C15 Be₂Ta; AM05; formation energy from the elements: -0.19 eV per atom
AgAu₃Mg₄Sb₄ [P-43m, #215]; optB88-vdW (remark: doubtful: it includes the strain energy of another functional's geometry); formation energy from the elements: -0.31 eV per atom
TaNbW2 [P4/mmm]; vdW-DF-cx; formation energy from the elements: -0.08 eV per atom
CNNbV [P3m1, #156]; DFT (r2SCAN); formation energy from the elements: -0.85 eV per atom
Ag₂CdS₂ [P-3m1, #164]; DFT (PBEsol); formation energy from the elements: -0.19 eV per atom
NbRu2Al [Fm-3m]; DFT-LDA; formation energy from the elements: -0.63 eV per atom
CaAl2Si2-type As₂BaCd₂; DFT (PBEsol); formation energy from the elements: -0.63 eV per atom
perovskite-type BRh₃Y [Pm-3m, #221]; DFT (PBEsol); formation energy from the elements: -0.78 eV per atom